Q: What does LDA (VWN) give for NbPd3 in P63/mmc?
A: The density of states within about 0.4 eV of the Fermi level is 0.559 states/eV per atom.